Calculated properties

Q: What does r²SCAN+rVV10 give for AsH3 adsorbed on fluorinated monoclinic HfO2(001), with 7.6 bridging F per nm² (coverage 0.95 per nm², intact) (remark: one of several forms of this termination; the surface is metastable, as it has a lower form)?
A: The minimum As-Hf distance between adsorbate As and surface Hf is 2.94 Å and the largest change in arsenic-hydrogen bond length on adsorption is -0.015 Å.

Q: What does ωB97M-V//ωB97X-D3(BJ) give for the gas-phase dissociative electron attachment e⁻ + Ti(CH2Ph)Cl3 → Ti(CH2Ph)Cl2⁻ + Cl (remark: not checked against measurements)?
A: The 0 K thermochemical limit for the reaction is 2.19 eV.

Task: estimate the DFT-r2SCAN result for BAs (space group F-43m) (constant hydrostatic P = 8 GPa, tension ∥ [111], other σ_ij relaxed, σ and ε referenced to the state under P alone).
Answer: lateral strain normal to both the tensile axis and [1-10] at 15% elongation -1.0 %, lateral strain normal to both the tensile axis and [1-10] at 17.5% elongation -1.1 %, lateral strain normal to both the tensile axis and [1-10] at 18.8% elongation -1.1 % and lateral strain normal to both the tensile axis and [1-10] at 20% elongation -1.1 %

Q: What does CCSD(T) with measured sublimation enthalpies give for the reaction Rh(cod)Cp(g) + 5/4 CH3OH(g) → Rh(s) + 13/8 cod(g) + 5/4 HCHO(g) (cod: 1,5-cyclooctadiene)?
A: The enthalpy change of the reaction at 298 K is 0.80 eV.

Task: estimate the r²SCAN+rVV10 result for Mg-Zr co-doped wurtzite GaN with 8.33% Mg and 8.33% Zr on the cation sites ((0001) film with ε_xx = ε_yy = 0% in the film plane, one Ga40Mg4Zr4N48 SQS supercell, all dipoles reversed together via the layered hexagonal structure).
Answer: mean anion displacement between the two polarization states, relative to the cations 1.236 Å and effective charge per anion over the polarisation reversal path -2.99 e

Q: What does HISS give for defect complex of an oxygen vacancy and an added nitrogen atom near the a-Al2O3/a-InGaZnO4 heterointerface (within non-crystalline Al2O3, 5.1 Å from interface no. 2) (remark: one site in one model; one charge is only metastable; the defect moves or rebonds away from this site; a nearby site is lower; a lower state of another sort isn't counted; includes a wider rearrangement of the stack; an unsure charge correction; the same calculation in HSE06 missed its lab check)?
A: The E_t − E_v (+4/+3), a-InGaZnO4 is 3.61 eV.

Q: What does HSE06 ΔSCF on r²SCAN geometries give for C on N's site next to Zr on Al's site in wurtzite AlN (space group P63mc) (charge 0, atom: C with 3 Al at 1.92 Å and 1 Zr at 2.04 Å, part of the defect) (remark: such values missed their lab check)?
A: The C 1s core-level shift with respect to C_N in the -1 charge state is 1.00 eV.

Task: estimate the ωB97M-V//ωB97X-D3(BJ) result for the gas-phase dissociative ionization e⁻ + PtCp2 → PtCp + Cp⁺ + 2 e⁻ (remark: not checked against measurements).
Answer: 0 K thermochemical limit for the reaction 11.81 eV

Q: What does r²SCAN+rVV10 on r²SCAN geometries give for cleavage through a sheet of S on Ir sites in the (111) plane of Ir (space group Fm-3m) (3.91 S per nm² or 1 per 4 primitive cells of the plane, neutral cell, cut between atomic planes 2.22 Å apart) (remark: the same calculation in r2SCAN missed its lab check)?
A: The change in relaxed ideal work of fracture per S atom (energy at the new surface minus that in the bulk, negative if embrittling) is -2.60 eV and the relaxed (W_sep − W_sep,pure)/W_sep,pure is -27.6 %.

Q: What does r²SCAN+rVV10 with PBEsol's Born charges and ε∞ give for Sr5Ti4O13 in the Ruddlesden-Popper structure with 1 substitutional Ba on the Sr sublattice per 2-formula-unit cell (stress-free, space group Amm2, the ideal Ruddlesden-Popper cell's axes a ≤ b, single domain at 0 K and fixed strain) (remark: this method missed its lab check; a very soft mode makes the permittivity uncertain along one axis; functionals disagree over twofold along one direction; functionals disagree on whether it's polar; its symmetry isn't settled)?
A: The lowest principal static k-value is 50.5, the principal static dielectric constant ε_2 (ε_1 ≤ ε_2 ≤ ε_3) is 3120 and the lower bound on the highest principal static permittivity is 1700.

Q: What does DFT-r2SCAN give for an interstitial Mg solute atom in hydrogenated amorphous silicon carbonitride SiCN:H (21% H) (net charge +2, mean of per-cell minimum-energy sites) (remark: the glass is a bond-switching model; the guest binds to a flaw of the glass in some cells)?
A: The net Bader charge of Mg is 1.73 e and the total spin moment of the cell is 0.0 Bohr magnetons.

Task: estimate the RPBE on rescaled rev-vdW-DF2 geometries result for an adatom of carbon on the TiSi(210) surface terminated by a mixed silicon–titanium layer (axes b < c < a, 1.0 C atoms/nm², most stable site) (remark: the same calculation in rev-vdW-DF2 missed its lab check on pure metals).
Answer: formation energy of adsorbed carbon from CH4(g) with 2 H2(g) as byproduct (negative means exothermic) 2.58 eV